DFT results

[r2SCAN+rVV10] Na4Si5O12 (Ima2): lowest optical phonon frequency ω_opt(Γ) = 37 cm⁻¹, max. Gamma-point phonon frequency (incl. LO/TO splitting) = 1282 cm⁻¹